Calculated properties

According to HSE06@PBE, Al2O3 (R3m) has a calculated E_gap of 5.76 eV. When Al2O3 (α, R-3c) is measured, the band gap is 8.8 eV (300 K).

At the HSE06@PBE level, ordered Hf0.5Zr0.5O2 (Pc, No. 7) (+0.5% biaxial strain in the (001) plane) shows a calculated E_gap of 5.91 eV.